Simulation summary

- Ca4Ir6O19 in I23: r2SCAN size of the spin moment per iridium atom with spin-orbit interaction included 0.42 μ_B
- V3PtC in R-3m: r2SCAN size of the spin moment per vanadium atom with spin-orbit interaction included 0.65 μ_B
- NaLiIrF6 in P-31c: r2SCAN size of the spin moment per iridium atom with spin-orbit interaction included 0.07 μ_B, net μ_spin (SOC) 0.14 μB per formula unit
- MgIrF6 in R-3: r2SCAN size of the spin moment per iridium atom with spin-orbit interaction included 0.06 μ_B, net μ_spin (SOC) 0.12 μB per formula unit
- potassium hexabromoiridate(IV) (K2IrBr6) in C2/m: r2SCAN+rVV10 size of the spin moment per iridium atom with spin-orbit interaction included 0.08 μ_B, net μ_spin (SOC) 0.15 μB per formula unit
- CuIrLa2O6 in C2/m: r2SCAN size of the spin moment per iridium atom with spin-orbit interaction included 0.37 μ_B
- IrO8Pt3 in P6_3mc: r2SCAN size of the spin moment per iridium atom with spin-orbit interaction included 0.25 μ_B
- K2IrCl4F2 in I4/mmm: r2SCAN size of the spin moment per iridium atom with spin-orbit interaction included 0.37 μ_B